Calculated properties

When the (110) facet of B1 silver chloride (21.2 Å thick film) is calculated with PBE, the EA is 4.5 eV. In experiments on AgCl (Fm-3m), the electron affinity is 3 eV.
We ran r2SCAN on the (11-20) facet of TiTaCN (R3m, No. 160) (9.2 Å thick film) and found that its density of states N(E) averaged over approximately EF ± 0.2 eV is 0.321 states/eV per atom.
When a freestanding sheet of ordered MoS₁.₅Te₀.₅ is calculated with PBEsol, the computed band-gap energy is 1.4 eV.
When Ru substituting for In (site 4 of 6) in In3P2As (Cm) (16.7% Ru) is calculated with r2SCAN, the lattice parameter a is 15.33 Å, the b is 4.185 Å, the c-axis length is 9.773 Å, the average distance from the impurity site to the 4 nearest atoms is 2.320 Å and the volume change per atom is -5.699 %.